Sc(NH<sub>3</sub>)Br<sub>3</sub> [P-1, no. 2] was studied in r2SCAN meta-GGA, where its net magnetic moment μ equals 0.00 μB/atom.
LaAgSe<sub>2</sub> [P2<sub>1</sub>/c, no. 14] was studied in r2SCAN meta-GGA, where its ρ equals 6.60 g/cm³, its energy above the lowest-energy combination of other phases equals -14 meV per atom and its cohesive energy of the solid equals 4.50 eV/atom.
Ca<sub>3</sub>Ni<sub>2</sub>Ge<sub>3</sub>O<sub>12</sub> [C2/c, no. 15] was studied in Boltzmann equation in r2SCAN+U, where its relative contribution of phonon coherences to the lattice thermal conductivity at 300 K (BTE, r2SCAN+U) equals 20.55 % and its average frequency-normalised phonon broadening at 300 K from r2SCAN+U Boltzmann transport calculations equals 1.75 %.
La<sub>2</sub>InO [Cmcm, no. 63] was studied in r2SCAN meta-GGA, where its ρ equals 7.03 g/cm³, its energy above the lowest-energy combination of other phases equals 123 meV per atom, its cohesive energy of the solid equals 5.05 eV/atom and its DOS at the Fermi level equals 0.44 per eV per atom.
A (10-1) slab of NbNi<sub>2</sub>Te<sub>3</sub> [P2<sub>1</sub>/m, no. 11] (no spin) was studied in r2SCAN+rVV10, where its vacuum work function equals 4.75 eV.
Within r2SCAN meta-GGA, a (131) slab of Ti<sub>3</sub>GaO [Cmcm, no. 63] is found to have an E<sub>surf</sub> of 1.94 J m⁻².
Rb3NaCr2O8 [P-3m1] was studied in r2SCAN meta-GGA, where its bulk modulus B<sub>0</sub> equals 32 GPa.
SnTlI₃ [No. 63] was studied in HSE06 hybrid DFT, where its minimum vertical separation between the two lowest conduction bands near the CBM (HSE06, up to 5 eV) equals 0.36 eV.
Within HSE06 hybrid DFT, Ba<sub>5</sub>In<sub>4</sub>Te<sub>4</sub>S<sub>7</sub> [Imm2, no. 44] is found to have a formation energy from the elements of -1.49 eV/atom.
Within r2SCAN+rVV10, a (40-1) slab of KCu<sub>3</sub>Te<sub>2</sub> [C2/m, no. 12] is found to have an E<sub>surf</sub> of 0.49 J m⁻².
MgTi<sub>2</sub>O<sub>5</sub> [C2/c, no. 15] (temperature: 300) was studied in r2SCAN meta-GGA, where its r2SCAN Boltzmann-transport lattice thermal conductivity κ<sub>l</sub> along the best-conducting direction at 300 K equals 7.96 W m⁻¹ K⁻¹, its isotope-pure κ<sub>ph</sub> at T = 300 K, averaged over directions (BTE, r2SCAN) equals 7.22 W m⁻¹ K⁻¹, its τ<sub>4ph</sub>⁻¹/τ<sub>tot</sub>⁻¹ for heat-carrying modes (r2SCAN-BTE, T = 300 K) equals 6.0 %, its phonon MFP at 50% of cumulative κ<sub>L</sub> at 300 K from the Boltzmann transport equation with r2SCAN equals 30.0 nm, its κ<sub>lat</sub> along the a axis at 300 K from the phonon Boltzmann equation in r2SCAN equals 6.84 W m⁻¹ K⁻¹ and its component of the lattice thermal conductivity tensor along b at 300 K (DFT-r2SCAN, BTE) equals 6.80 W m⁻¹ K⁻¹.
A (331) slab of Sc<sub>2</sub>RuIr [Fm-3m, no. 225] was studied in r2SCAN meta-GGA, where its vacuum work function equals 3.78 eV.
BaSr<sub>3</sub>Mn<sub>4</sub>O<sub>12</sub> [P-6m2, no. 187] was studied in r2SCAN+U, where its formation energy from the elements equals -2.53 eV/atom.
Er<sub>4</sub>Ni<sub>3</sub>Si [Pmm2, no. 25] was studied in r2SCAN meta-GGA, where its r2SCAN electron-phonon resistivity at 300 K in the lowest-resistivity direction equals 37.69 uOhm cm.
Within HSE06 hybrid DFT, Cu2BeGeSe4 [I-42m] is found to have a computed band gap of 0.71 eV.
Within r2SCANh, LuTiTaO<sub>6</sub> [P2<sub>1</sub>/c, no. 14] is found to have an ε<sub>s</sub> of 22.7.